Simulation summary

Crystal; Case; Theory; Remark; Nearest-neighbor distance from the molecule's C to surface Hf [Å]; Q_Bader(adsorbate) [e]
bare a-HfO2; bis(ethylbenzene)molybdenum adsorbed, 1.19 nm² supercell; r²SCAN+rVV10; "crowded by its periodic images; one patch of a glass that a learned potential made"; 2.62; 0.09